Computed values

crystal	symmetry	case	theory	result
monoclinic (P21/c) Hf0.5Zr0.5O2 with Y on 6.25% of the cation sites and Cl on 3.12% of the anion sites	-	stress-free, one quasi-random Hf15Zr15Y2O62Cl2 cell	HSE06	one third of the trace of the static dielectric tensor at fixed strain 18.6; smallest principal component of the clamped static dielectric tensor 15.9; intermediate principal component of the static permittivity tensor (clamped) 19.4; maximum principal value of the clamped static dielectric tensor (constant strain) 20.3
diamond-cubic Ge	Fd-3m	As on Ge's site next to Ga on Ge's site, in its lowest form at each charge	r2SCAN	relaxation volume ΔV_rel of the 0 charge state 1.3 Å³; slope of the defect formation energy versus biaxial strain in the (001) plane (tensile positive) for charge state 0 -8 meV/%; minimum ∂E_form/∂ε over orientations, uniaxial tension along [110] with lateral relaxation, charge state 0 -5 meV/%; rate of change of the formation energy with uniaxial-stress tensile strain along [110], q = 0, highest value over orientations -3 meV/%